First-principles data

HSEsol gives the (100) surface of YbRu2Si2 [I4/mmm] (6.2 Å film) (remark: doubtful: it includes the strain energy of another functional's geometry) a surface energy of 2.35 J/m². MACE-MPA-0 (machine-learned potential) predicts that Nb₄AuSiC₂ [P-6m2] has a bulk modulus of 178 GPa. SevenNet-0 (machine-learned potential) predicts that the (001) face of Na₂HgF₄ [C2/m] (10.2 Å thick) has a surface energy of 0.25 J/m². HSE06 hybrid DFT gives a neutral H interstitial in CdHgZnS3 [Pmm2] (24-atom cell, from the pure elements) (remark: doubtful: it includes the strain energy of another functional's geometry) a formation energy of 1.85 eV. HSE06+D3(BJ) gives Pt₂Se₃S [P-3m1] (remark: doubtful: it includes the strain energy of another functional's geometry) an energy of mixing from PtS2 and PtSe2 in the P-3m1 structure of 7.533 meV/atom. r2SCAN meta-GGA predicts that a neutral magnesium-site vacancy (V_{Mg}) in Mg₆GaO₈ [Fm-3m] (30-atom supercell, elemental reference states) has a formation energy of 9.69 eV. GGA-PBEsol predicts that CaIrO₄ [C2/c] has a formation energy of -1.50 eV per atom. SevenNet-0 (machine-learned potential) predicts that Ba₂Ca₂SbBiS [I4mm] has a shear modulus (Hill average) of 13.69 GPa, a Young's modulus (Hill average) of 35.55 GPa, an elastic constant C11 of 57.75 GPa, an elastic constant C12 of 18.34 GPa, an elastic constant C13 of 14.03 GPa and an elastic constant C33 of 56.86 GPa. GGA-PBEsol gives neutral hydrogen in an interstitial position (Hᵢ) in Ga₆NP₂As₃ [C2] (36-atom supercell, elemental reference states) a formation energy of 0.55 eV. HSE06 hybrid DFT gives the (010) face of MoPt2-type WPt₂ (9.9 Å thick) a calculated band gap of 0.00 eV. HSE06 hybrid DFT gives the (100) face of SnHg₃Se₄ [I-42m] (6.3 Å thick) a calculated band gap of 2.32 eV. HSE06 hybrid DFT predicts that the (001) face of Ti₂Rh [Cmcm] (10.9 Å thick) has a density of states within about 0.2 eV of the Fermi level of 0.712 states/eV per atom. r2SCAN meta-GGA gives Ti₂Ni₅Pd [I4/mmm] (remark: doubtful: the average over energy may be far from the value at the Fermi level itself, and can even change the other way) a density of states within about 0.4 eV of the Fermi level of 0.738 states/eV per atom. LDA+SOC predicts that an indium-on-titanium substitution (In_{Ti}) in TiS₂ [I4₁/amd] (sublattice concentration 1/8) has a substitution energy of 3.81 eV. r2SCAN meta-GGA predicts that neutral copper in an interstitial position (Cuᵢ) in K₂Te₅ [C2/m] (28 atoms/cell) has a calculated gap between filled and empty levels of 0.000 eV. r2SCAN meta-GGA gives a zinc-on-chromium substitution (Zn_{Cr}) (site 1 of 2) in MnCr₂TiSe₆ [R3] (sublattice concentration 1/6) a substitution energy of 1.12 eV. HSE06 hybrid DFT predicts that a substitutional indium dopant (In_{Ni}) in Ni (sublattice concentration 1/27) (remark: doubtful: it includes the strain energy of another functional's geometry) has a substitution energy of -1.20 eV. GGA-PBEsol gives the (10-10) face of Au₇Cu₂ [P-62m] (13.3 Å thick) a density of states within about 0.2 eV of the Fermi level of 0.282 states/eV per atom. SevenNet-0 (machine-learned potential) gives a fluorine-on-oxygen substitution (F_{O}) (site 2 of 10) in TaNb₃O₁₀ [P1] (sublattice concentration 1/20) a substitution energy of -0.94 eV. vdW-DF3-opt1 gives the (100) surface of TiMo8 [I4/mmm] (9.4 Å film) (remark: doubtful: it includes the strain energy of another functional's geometry) a surface energy of 3.73 J/m². GGA-PBEsol predicts that Lu₂NbVO₈ [C2] has a volume of 11.5 Å³ per atom. r2SCAN meta-GGA gives the (11-20) face of BaPdP [P-6m2] (8.3 Å thick) a mean distance to the nearest neighbour of 2.647 Å, a distance between the film's outermost nuclei of 6.523 Å and a shortest distance between two atoms of 2.323 Å. HSE06 hybrid DFT predicts that the (11-20) face of SrAuAs [P6₃/mmc] (4.5 Å thick) has a calculated band gap of 1.28 eV. r2SCAN meta-GGA predicts that a neutral scandium-on-yttrium antisite defect (Sc_{Y}) (site 2 of 2) in Y₂Sc₃InN₆ [Pmm2] (24 atoms/cell) has a mean outward shift of the defect site's first shell of neighbours of -0.066 Å and a largest shift of a host atom of 0.077 Å. HSE06 hybrid DFT predicts that the (010) face of Mg₆S₅Se [C2/m] (16.6 Å thick) has a calculated smallest direct gap of 2.639 eV. r2SCAN meta-GGA predicts that the (010) face of Pb₅S₃Te₂ [R-3m] (6.5 Å thick) has a surface energy of 0.52 J/m². SOGGA11 predicts that a neutral selenium-site vacancy (V_{Se}) in InSeS [P2₁/c] (24-atom supercell, elemental reference states) (remark: doubtful: it includes the strain energy of another functional's geometry) has a formation energy of 0.24 eV. BEEF-vdW predicts that the (11-20) surface of BaLaPd2Ga2 [P-3m1] (4.5 Å film) (remark: doubtful: it includes the strain energy of another functional's geometry) has a surface energy of 0.78 J/m². GGA-PBEsol predicts that K₂RbAuBr₂ [Imm2] has a volume of 37.2 Å³ per atom. TM predicts that VSn₂Se₆ [R-3] (remark: not the ground state; doubtful) has a density of states within about 0.2 eV of the Fermi level of 0.460 states/eV per atom. MACE-MPA-0 (machine-learned potential) predicts that Ta₂Ru₅Rh [Amm2] has a formation energy of -0.27 eV per atom. PBEsol+DMFT gives a (010)-cut slab of Mn₂Ir (thickness ~7 Å, Pt replacing the outermost Ir atoms) a largest lasting moment of a d shell in the paramagnet of 3.895 μB and a largest instantaneous moment of a d shell of 3.998 μB.